Computed values

the tetragonal GeSi$_5$(100) surface in I-4m2 (H-capped slab of thickness 3.9 Å) was studied in BLYP, where its conduction band minimum below the vacuum level equals 2.6 eV.